Simulation summary

Crystal	Space group	Case	Functional	Ionization energy [eV]
MgNiO3	Pnma, no. 62	(010)-oriented surface, outermost layer O, subsurface Ni, from the bulk band edges	HSE06	8.55
BeSnAsP	Cc, no. 9	(010)-oriented surface, outermost layer As, subsurface Sn, from the bulk band edges	r2SCAN	5.14
CsSbClF3	I-42m, no. 121	(101)-oriented surface, outermost layer a half layer of F, subsurface a half layer of F and F, from the bulk band edges	HSE06	7.27
SrYCuSe2S	Cmcm, no. 63	(001)-oriented surface, outermost layer a half layer of SrCuS, subsurface Se, from the bulk band edges	r2SCAN	4.72
CdZn2Se3	Cc, no. 9	(101)-oriented surface, outermost layer Se, subsurface CdZn2Se, from the bulk band edges	HSE06	6.19
Ba2YbSbO6	Fm-3m	(110) surface, ending in 2 O over Ba2YbSbO2, from the bulk band edges	r2SCAN	5.70
KVP2S7	C2, no. 5	(021)-oriented surface, outermost layer S, subsurface S and V, from the bulk band edges	r2SCAN	5.86
SrTaF7	P2_1/m, no. 11	(010)-oriented surface, outermost layer F, subsurface F and SrTaF3, from the bulk band edges	r2SCAN	9.91
BiSb3S6	P2_1/m, no. 11	(100)-oriented surface, outermost layer Sb, subsurface 2 S, Sb and S, from the bulk band edges	r2SCAN+rVV10	5.18
Zn2TiO4	Imma	(101) surface, ending in half a plane of Zn over Zn and 4 O, from the bulk band edges	r2SCAN	4.81
LaP2	Cc	(110) surface, ending in half a plane of P over P and LaP, from the bulk band edges	r2SCAN	4.36
SnVO4	Cmmm, no. 65	(110)-oriented surface, outermost layer O, subsurface Sn, from the bulk band edges	HSE06	8.69